A15 Mo3Si (space group Pm-3n) by HSE06 (remark: doubtful) => density of states N(E) averaged over approximately EF ± 0.2 eV 0.372 states/eV per atom
Sc4P3S (space group Cmmm) by r2SCAN+D3(BJ) => density of states N(E) averaged over approximately EF ± 0.2 eV 0.206 states/eV per atom
HfV4CN4 (space group R3m), on the lattice of HfNb4CN4 by GGA-PBEsol (remark: doubtful) => density of states N(E) averaged over approximately EF ± 0.2 eV 0.654 states/eV per atom, degree of spin polarisation around EF 6.97 %, maximum site-projected spin moment 1.042 μB
hexagonal BaHfSe₃ (space group #194), lattice parameters set to BaTiSe₃ values by GGA-PBEsol (remark: doubtful) => density of states N(E) averaged over approximately EF ± 0.2 eV 0.276 states/eV per atom
monoclinic Zr₂NiGeSi (space group #12), biaxially strained by +2.4% in the (001) plane, cell otherwise fixed by HSE06 => density of states N(E) averaged over approximately EF ± 0.2 eV 0.409 states/eV per atom, strain energy 20.49 meV/atom, mean in-plane stress (negative in compression) 7.943 GPa
monoclinic Pt₂TaTe₆ (space group #12) by rev-vdW-DF2 => density of states N(E) averaged over approximately EF ± 0.2 eV 0.673 states/eV per atom
rhombohedral Pt₂AgIn₄ (space group #166), lattice parameters set to Ni₂AgIn₄ values by BEEF-vdW => density of states N(E) averaged over approximately EF ± 0.2 eV 0.420 states/eV per atom
Cu5Sn (space group R32) by r²SCAN => density of states N(E) averaged over approximately EF ± 0.2 eV 0.270 states/eV per atom
tetragonal ZrCoNi₆ (space group #123) by r2SCAN+rVV10 => density of states N(E) averaged over approximately EF ± 0.2 eV 0.977 states/eV per atom, degree of spin polarisation around EF -75.36 %, maximum site-projected spin moment 2.176 μB
tetragonal CrPt₆Ga (space group #123) by GGA-PBEsol => density of states N(E) averaged over approximately EF ± 0.2 eV 1.105 states/eV per atom, degree of spin polarisation around EF 47.81 %, maximum site-projected spin moment 2.533 μB, magnetocrystalline anisotropy energy E_MCA (positive favors an easy axis) -0.121 meV/atom, uniaxial magnetocrystalline anisotropy constant Ku (positive for easy axis) -1.337 MJ/m³, orbital moment of the most magnetic element 0.134 μB
Ga (space group Pa-3) by r²SCAN (remark: doubtful) => density of states N(E) averaged over approximately EF ± 0.2 eV 0.333 states/eV per atom
orthorhombic Nb₅Co (space group #65) by HSE06 => density of states N(E) averaged over approximately EF ± 0.2 eV 0.699 states/eV per atom